DFT results

amorphous SiO2 with 4.1 OH per nm², reaction O-H* + Ru(EtCp)2 → O-Ru(EtCp)* + EtCpH (Ru(EtCp)2 = bis(ethylcyclopentadienyl)ruthenium) at a full inhibitor layer of (dimethylamino)dimethyl(octyl)silane (bound by SiMe2(nOct)(NMe2) + H* → SiC10H23* + C2H7N; 2.8 per nm²), less one molecule per cell,, 1.45 nm² cell | HSE06-D3(BJ)//r²SCAN+rVV10 (remark: not checked against measurements; an unconfirmed saddle; one patch of a glass that a learned potential made; the reference layer relaxed to a lower form; the slab has a lower form) | energy of the transition state with respect to the separated reactants: 1.43 eV | barrier height measured from the adsorbed state: 2.32 eV
bare ruthenium(0001), reaction Ru(tmm)(CO)3 → Ru(tmm)(CO)2* + CO* (Ru(tmm)(CO)3 = tricarbonyl(trimethylenemethane)ruthenium) at a full inhibitor layer of 1,2-ethanedithiol (bound by ethanedithiol → C2H5S2* + ½ H2; 3.2 per nm²), simulation cell cross-section 1.57 nm² | r²SCAN+rVV10 (remark: not checked against measurements; from a constrained structure, not a true saddle; the inhibitors move aside, over an unknown barrier; the top may be a constrained point on the way into the layer) | energy of the transition state with respect to the separated reactants: -0.24 eV | ΔETS, inhibited minus uninhibited surface, each at its best site: 3.70 eV
clean TiN(100), reaction [C8H18O3P]* + Mo(CO)6 → [C8H18O3P]Mo(CO)5* + CO at a full inhibitor layer of octylphosphonic acid (bound by OctPO3H2 → PC8H18O3* + ½ H2; 5.0 per nm²), less one molecule per cell,, simulation cell cross-section 1.78 nm² | rev-vdW-DF2//r²SCAN+rVV10 (remark: not checked against measurements; from a constrained structure, not a true saddle) | energy of the transition state with respect to the separated reactants: 3.38 eV | barrier height measured from the adsorbed state: 3.82 eV
bare tungsten(110), reaction [C4H9S]* + Si(OH)(OtBu)3 → OH* + [C4H9S]Si(OtBu)3 (Si(OH)(OtBu)3 = tris(tert-butoxy)(hydroxy)silane) at a full inhibitor layer of butanethiol (bound by BuSH → C4H9S* + ½ H2; 6.1 per nm²), simulation cell cross-section 1.48 nm² | rev-vdW-DF2//r²SCAN+rVV10 (remark: not checked against measurements; a surface atom is drawn up, over an unknown barrier; an inhibitor lifts off the surface, over an unknown barrier; from a constrained structure, not a true saddle) | energy of the transition state with respect to the separated reactants: 11.61 eV | barrier height measured from the adsorbed state: 12.16 eV
bare Mo(110), reaction AlCl3 → AlCl2* + Cl* at a full inhibitor layer of aniline (bound by aniline → C6H6N* + ½ H2; 2.6 per nm²), 1.54 nm² cell | r²SCAN+rVV10 (remark: not checked against measurements; the inhibitors move aside, over an unknown barrier) | energy of the transition state with respect to the separated reactants: 0.32 eV | barrier height measured from the adsorbed state: 2.21 eV | ΔETS, inhibited minus uninhibited surface, each at its best site: 3.01 eV | reaction energy from the separated reactants to the adsorbed products: -0.26 eV
bare Cu(111), reaction Ru(EtCp)2 → C14H17Ru* + H* (by C-H scission; Ru(EtCp)2 = bis(ethylcyclopentadienyl)ruthenium) at a full inhibitor layer of octylphosphonic acid (bound by OctPO3H2 → PC8H18O3* + ½ H2; 5.4 per nm²), less one molecule per cell,, 1.48 nm² cell | rev-vdW-DF2//r²SCAN+rVV10 (remark: not checked against measurements; from a constrained structure, not a true saddle; the inhibitors move aside, over an unknown barrier; the reference layer relaxed to a lower form) | energy of the transition state with respect to the separated reactants: 3.49 eV | barrier height measured from the adsorbed state: 3.92 eV | ΔETS, inhibited minus uninhibited surface, each at its best site: 3.15 eV
bare W-terminated (0001) WC, reaction Hf(NMe2)4 → C8H23HfN4* + H* (by C-H scission; Hf(NMe2)4 = tetrakis(dimethylamido)hafnium) at a full inhibitor layer of (dimethylamino)trimethylsilane (bound by SiMe3(NMe2) → SiC4H12N* + CH3*; 1.1 per nm²), simulation cell cross-section 0.88 nm² | r²SCAN+rVV10 (remark: not checked against measurements; from a constrained structure, not a true saddle) | energy of the transition state with respect to the separated reactants: -0.32 eV | barrier height measured from the adsorbed state: 0.70 eV | ΔETS, inhibited minus uninhibited surface, each at its best site: 3.03 eV
a-HfO2 (6.7 OH/nm²), reaction O-[C3H9Si]* + Y(MeCp)3 → O-Y(MeCp)2* + [C3H9Si]MeCp (Y(MeCp)3 = tris(methylcyclopentadienyl)yttrium) at a full inhibitor layer of (dimethylamino)trimethylsilane (bound by SiMe3(NMe2) + H* → SiC3H9* + C2H7N; 2.5 per nm²), simulation cell cross-section 1.19 nm² | HSE06-D3(BJ)//r²SCAN+rVV10 (remark: not checked against measurements; from a constrained structure, not a true saddle; one patch of a glass that a learned potential made) | energy of the transition state with respect to the separated reactants: 3.06 eV | barrier height measured from the adsorbed state: 4.07 eV
wurtzite CoO(0001) with 5.7 bridging OH per nm² (a model of cobalt's native oxide), reaction [C4H9O3P]* + HfCl4 → Cl* + [C4H9O3P]HfCl3* at a full inhibitor layer of butylphosphonic acid (bound by BuPO3H2 → PC4H10O3* + H*; 2.8 per nm²), less one molecule per cell,, 1.40 nm² cell | r²SCAN+rVV10 (remark: not checked against measurements; from a constrained structure, not a true saddle) | energy of the transition state with respect to the separated reactants: -2.09 eV | barrier height measured from the adsorbed state: 0.99 eV
wurtzite ZnO(0001) surface hydroxylated with 5.6 OH/nm² at bridging sites, reaction SiMe3(NMe2) → SiMe3* + NMe2* (SiMe3(NMe2) = (dimethylamino)trimethylsilane), simulation cell cross-section 1.08 nm² | rev-vdW-DF2//r²SCAN+rVV10 (remark: r2SCAN+rVV10 missed its lab check on barriers; a lower path may exist; an unconfirmed saddle; the polar slab has an unscreened field; the saddle may be that of another motion) | energy of the transition state with respect to the separated reactants: -0.06 eV
a-Al2O3 (7.2 OH/nm²), reaction O-H* + WOCl4 → O-WOCl3* + HCl at a full inhibitor layer of (dimethylamino)trimethylsilane (bound by SiMe3(NMe2) + H* → SiC3H9* + C2H7N; 2.7 per nm²), simulation cell cross-section 1.11 nm² | rev-vdW-DF2//r²SCAN+rVV10 (remark: not checked against measurements; one patch of a glass that a learned potential made; the slab has a lower form) | energy of the transition state with respect to the separated reactants: 0.75 eV | barrier height measured from the adsorbed state: 1.32 eV | ΔETS, inhibited minus uninhibited surface, each at its best site: 1.84 eV | reaction energy from the separated reactants to the adsorbed products: 0.51 eV | reaction energy between isolated reactants and isolated products: 0.48 eV
amorphous MoO3 surface bearing 4.1 OH groups per square nanometer, a model of the native oxide on Mo metal, reaction Ru(EtCp)2 → C14H17Ru* + H* (by C-H scission; Ru(EtCp)2 = bis(ethylcyclopentadienyl)ruthenium) at a full inhibitor layer of butylphosphonic acid (bound by BuPO3H2 + OH* → PC4H10O3* + H2O; 3.4 per nm²), simulation cell cross-section 1.46 nm² | rev-vdW-DF2//r²SCAN+rVV10 (remark: not checked against measurements; a structure isn't fully relaxed; from a constrained structure, not a true saddle; one patch of a glass that a learned potential made) | energy of the transition state with respect to the separated reactants: 1.89 eV | barrier height measured from the adsorbed state: 2.60 eV | ΔETS, inhibited minus uninhibited surface, each at its best site: 1.63 eV